Calculated properties

* ScZnIn (No. 189): MS1 (remark: doubtful: it includes the strain energy of another functional's geometry) formation energy from the elements -0.42 eV per atom
* MgLa2Zn4In3 (No. 21), Ag atom occupying an In lattice site (4-fold site), 1 in 9: DFT-HSE06 (remark: doubtful: it includes the strain energy of another functional's geometry) energy of substitution 0.86 eV
* SrNi6P2 (No. 123), neutral Ni vacancy (12-fold site), 36-atom cell, from the pure elements: DFT-PBEsol E_form 1.25 eV
* YNiAl4Ge2 (No. 166): SevenNet-0 (machine-learned potential) polycrystalline shear modulus in the Voigt-Reuss-Hill approximation 25.48 GPa, Young's modulus (Voigt–Reuss–Hill average) 69.54 GPa, elastic stiffness coefficient c11 125.2 GPa, elastic stiffness coefficient c12 66.65 GPa, elastic stiffness coefficient c13 69.37 GPa, elastic stiffness coefficient c33 111.4 GPa
* TiRu2Al(110) surface (No. 123), 8.5 Å film: r2SCAN+rVV10 DOS within ~0.2 eV of E_F 0.594 states/eV per atom
* K2CuO2(100) surface (No. 139), 7.7 Å film: DFT-r2SCAN E_vac − E_F 2.71 eV
* CrAu8(110) surface (No. 139), 12.2 Å film: DFT-r2SCAN mean distance to the closest neighbouring atom 2.845 angstrom, extent of the slab's atomic coordinates along the surface normal 10.25 angstrom, minimum interatomic distance 2.816 angstrom
* KTlCl2 (R3m): BLYP (remark: doubtful: it includes the strain energy of another functional's geometry) formation energy from the elements -1.58 eV per atom
* Mo2RhNi(100) surface (No. 139), 3.7 Å film: DFT (LDA) (remark: doubtful: it includes the strain energy of another functional's geometry) surface energy 2.88 J/m^2
* SrRhBi(010) surface (No. 11), 9.0 Å film: WC (remark: doubtful: it includes the strain energy of another functional's geometry) surface energy 0.95 J/m^2
* Cu2O(101) surface (No. 96), 10.5 Å film: DFT-r2SCAN (remark: doubtful: the cells may differ in a second way, such as a distortion that only some of them made, so their differences needn't come from the stated change) ionization energy 5.00 eV [experiment: Cu2O (Pn-3m): ionisation energy 5.4 eV]
* TiPt4Au4 (No. 8): EAM (force field) v_t (polycrystal) 1.269 km s⁻¹, Debye characteristic temperature from elastic data 169.9 K
* Sc3RuGa2Al2Zn (Amm2): PET-MAD-S 1.6 (machine-learned potential) compression modulus 88 GPa
* SrCa2YSe4 (P2/m): rev-vdW-DF2 DOS within ~0.4 eV of E_F 0.270 states/eV per atom
* Ta2WMo(110) surface (No. 123), 4.5 Å film: DFT-r2SCAN surface energy 3.00 J/m^2
* TaCo4Ag (No. 216), Au atom occupying an Ag lattice site, 1 in 4: PBEsol+DMFT largest paramagnetic-state d-shell local moment at long times 0.435 μ_B, largest unscreened (instantaneous) d-shell local moment 1.491 μ_B
* Ti2TaNbCo12 (No. 123), neutral antisite Nb on the Ti sublattice, 32-atom cell, from the pure elements: DFT-r2SCAN (remark: doubtful: the cells may be in different spin or electronic states, so their differences needn't come from the stated change) E_form 0.34 eV
* FeSi-type PtAl, Mg atom occupying an Al lattice site, 12.5% Mg: DFT-PBEsol DOS within ~0.4 eV of E_F 0.325 states/eV per atom
* Hf3TaC2N2 (No. 65), neutral Ta vacancy, 32-atom cell, from the pure elements: PET-OMAD-S (machine-learned potential) E_form 2.92 eV
* WCoGe2Si2 (No. 123), Ga atom occupying a Si lattice site, 25% Ga: GAM DOS within ~0.4 eV of E_F 0.283 states/eV per atom
* HfTi3N4 (No. 139), neutral Ti vacancy (site 2 of 2), 32-atom cell, from the pure elements: DFT-PBEsol E_form 3.47 eV
* CeCu2In(110) surface (No. 225), 7.0 Å film: DFT-r2SCAN E_vac − E_F 3.18 eV
* V3SnO8 (No. 3), Bi atom occupying a vanadium lattice site (site 2 of 3), 1 in 6: DFT-HSE06 DOS within ~0.4 eV of E_F 0.001 states/eV per atom, net μ_spin per cell 4 μ_B, largest atomic spin magnetic moment 1.578 μ_B
* Ti6C5F (No. 12), neutral C vacancy (site 2 of 3), 36-atom cell: DFT-HSE06 DOS within ~0.4 eV of E_F 0.260 states/eV per atom